Calculated properties

| Compound | Symmetry | System | Functional | Remark | Result |
|---|---|---|---|---|---|
| (101) SrRuGa surface | P4/nmm | 7.5 Å slab | HSEsol | doubtful | density of states within about 0.2 eV of the Fermi energy 0.275 states/eV per atom |
| CaFeB | P4/nmm | neutral B interstitial, 24-atom cell | DFT-PBEsol | - | density of states within about 0.4 eV of the Fermi energy 0.773 states/eV per atom; spin polarization P close to the Fermi level -27.15 %; total magnetic moment per cell 6.095 μ_B; largest atomic spin magnetic moment 0.800 μ_B |
| Zr3VC2 | P63/mmc | neutral Zr interstitial (Zr_i), 36-atom supercell | HISS | not the ground state | density of states within about 0.4 eV of the Fermi energy 0.343 states/eV per atom; spin polarization P close to the Fermi level -22.27 %; total magnetic moment per cell 15.36 μ_B; largest atomic spin magnetic moment 2.637 μ_B |
| NbVCo2 | P4/mmm | Fe dopant on a Co site (Fe_Co), 1 out of 16 | DFT-PBEsol | doubtful | density of states within about 0.4 eV of the Fermi energy 1.138 states/eV per atom |
| SrLa2Cu6 | P6/mmm | - | DFT-PBEsol | - | mean atomic volume 20.1 Å^3/atom |
| (110) KVCl6 surface | F-43m | 17.0 Å slab | DFT-PBEsol | - | VBM depth below vacuum 7.23 eV |
| Co3Si3Ge | Cm | - | DFT-r2SCAN | - | density 6.239 g/cm3; average nearest-neighbor distance ⟨d_NN⟩ 2.299 Å; a-axis length 10.88 Å; unit-cell parameter b 3.608 Å; c 4.641 Å; cell angle beta (conventional cell) 102.9 deg |
| Ta3Si2 | P4/mbm | - | HISS | - | density of states within about 0.4 eV of the Fermi energy 0.388 states/eV per atom |